Calculated properties

orthorhombic Ba₂GeMg₂Si (Pmc2₁) was studied in HSE06 hybrid DFT (remark: doubtful: it includes the strain energy of another functional's geometry), where its excess enthalpy over a mechanical mixture of Pnma BaMgSi and Pnma BaMgGe equals 0.010 meV atom⁻¹.